reaction Ru(EtCp)(dmpd)* + O* → Ru(cyclo[C(CHCH3)CHCHCHCH])(dmpd)* + OH* on Ru(10-11), dmpd: 2,4-dimethylpentadienyl
functional: optB88-vdW//rev-vdW-DF2
remark: the same calculation in rev-vdW-DF2 missed its lab check
activation barrier from reactants adsorbed at infinite separation: 1.54 eV

*CH3C(CH2)CH3 + *O → *CH3C(CH2)CH2 + *OH on Mo(321)
functional: RPBE//rev-vdW-DF2
activation barrier from reactants adsorbed at infinite separation: 1.42 eV